Simulation summary

The ligand transfer F* + TiCl4 → Cl* + TiFCl3, which hands Cl to a top Ga atom (originally bonded to 3 F and 2 O; already with 2 Cl in place of as many F) on fluorinated β-Ga2O3(010), θ(F) = 11.6 nm⁻² (1.37 nm² cell) was studied in r2SCAN+rVV10 (remark: the ligand ends on another atom; the surface is metastable, as it has a lower form), where its product Cl-Ga separation across the intended bond equals 3.51 Å. The ligand transfer F* + SiCl(CH3)3 → Cl* + SiF(CH3)3, which hands Cl to a top Ga atom (originally bonded to 5 F) on 5-coordinated surface site of GaF3 (01-12) (2.01 nm² cell) was studied in r2SCAN+rVV10 (remark: the ligand ends on another atom), where its product Cl-Ga separation across the intended bond equals 3.88 Å.